DFT results

Formula; Space group; Case; Functional; Remark; Result
AgInSeS; I212121; neutral In vacancy, In-rich; r2SCAN; -; E_form 4.0 eV
tetragonal Al3 La4 O10; I4/mmm; -; r2SCAN+rVV10; -; "rigidity modulus 115 GPa; Young's modulus E 290 GPa"
triclinic Lu12 O28 Ta3 W1; P1; -; r2SCAN; -; "density ρ 9.73 g/cm³; energy above the lowest-energy combination of other phases 30 meV/atom; cohesive energy Ec 7.30 eV atom⁻¹"
orthorhombic Hf2 Li1 N3; Cmcm; -; r2SCAN; -; heat of formation -1.7 eV atom⁻¹
rhombohedral Ca7 O32 Sr24 Zn1; R3m; -; PBE0; -; theoretical E_gap 5.3 eV
AcAu2Cd4; P42/mnm; -; r2SCAN; -; cell volume per atom 23 A^3/atom
(101)-oriented monoclinic Ag1 Ba2 Zn3 surface; Cm; -; r2SCAN; -; γ_surf 0.4 J/m²
(001)-oriented orthorhombic Hf1 N4 Zr2 surface; Pnma; -; HSE06, as a correction to r2SCAN; -; "HSE06 ionization potential 5.78 eV; E_vac − EC (HSE06) 5.22 eV"
tetragonal As2 K1 P1 Zn4; P4/mmm; -; r2SCAN+rVV10; -; theoretical E_gap 0.2 eV
Ti4N3; Pm-3m; (100) surface; r2SCAN; -; "E_ads of OH (r2SCAN) -2.19 eV; meta-GGA (r2SCAN) adsorption energy for *Cl -2.82 eV; atomic chlorine adsorption energy minus OH adsorption energy from the r²SCAN meta-GGA -0.627 eV"
orthorhombic Mn1 Rh5; Cmmm; -; r2SCAN; -; "elongation of the equilibrium morphology 1; flatness of the crystal's equilibrium form 1.01; average surface energy γ_avg of the Wulff particle 2.233 J/m²; E_f of a 5 nm nanoparticle 0.103 eV atom⁻¹; degree of sphericity of the equilibrium crystal habit 0.93"
orthorhombic ordered Cd0.6Zn0.4Se0.8S0.2; Imm2; -; HSE06; -; "theoretical min. direct gap 1.89 eV; theoretical E_gap with SO coupling 1.79 eV"
tetragonal Al2 Ga2 La1; I4/mmm; -; r2SCAN; -; heat of formation -0.6 eV atom⁻¹
orthorhombic Ca1 O48 Pb15 Zr16; Imm2; -; HSE06; -; theoretical E_gap 4.0 eV
tetragonal Ag1 In1 Te4 Zn2; I-42m; -; an optimally tuned hybrid (PBE-based); -; "tuned percentage of short-range HF exchange 32.1 %; spatial spread of the Wannier orbital on which the hybrid functional is tuned 3.45 Å²"
(103)-oriented triclinic Ge15 Ru1 Se8 Te8 surface; P1; -; r2SCAN; may be polar; γ_surf 0.2 J/m²